Computed values

When ordered SrZnIn0.5Ga2.5 (space group C2, monoclinic) is calculated with PET-OMat-S (machine-learned potential), the shear modulus (Hill average) is 21.11 GPa, the Young's modulus (Hill average) is 54.24 GPa, the Poisson's ratio (Hill average) is 0.285, the longitudinal speed of sound in a polycrystal is 3.501 km/s, the transverse speed of sound in a polycrystal is 1.920 km/s and the elastic Debye temperature is 226.4 K.